Simulation summary

With DD-RSH-CAM, we obtain for H at an interstitial site (H_i) in Mg2TaN3 [C2/m] a trap level E_t − E_v (0/+) of 2.39 eV and a trap depth E_c − E_t (0/+) of 0.00 eV.

With PBE0, we obtain for Ca on Zr's site next to Ga on Zr's site in monoclinic ZrO2 [P21/c] (remark: the host may rearrange around Ca_Zr–Ga_Zr(-1)) a trap level E_t − E_v (3−/−) of 2.22 eV.

Calculations on a vacancy on the Rb sublattice (VRb) in RbZn2(BO3)Cl2 [R32] (optimal growth conditions for forming the defect) with r2SCAN with HSE06 band edges yield a defect formation energy with E_F halfway between the VBM and CBM of 0.41 eV.

With hybrid DFT (HSE06), we obtain for the TlErS2(0001) surface [R-3m] (terminated by a half-occupied layer of Tl, with S beneath, from the bulk band edges) (remark: 4f levels left out) an ionisation energy of 4.09 eV.

Calculations on the (110) surface of KSb4F13 [I-4] (ending in half a plane of K over F, from the bulk band edges) with DFT (r2SCAN) yield a conduction band minimum below the vacuum level of 2.20 eV.

With DFT (r2SCAN), we obtain for the (110) surface of Sc2SiS [Cmcm] (ending in Sc over S, Sc and Si) a workfunction of 2.65 eV.

Calculations on iron germanium telluride [P63/mmc] with r2SCAN+rVV10 yield a N(E_F) with SOC of 0.40 per eV per atom.

With DFT (r2SCAN), we obtain for the double perovskite Sr2YIrO6(001) surface [P21/c] (O-terminated, with 2 Sr beneath) a workfunction of 2.81 eV.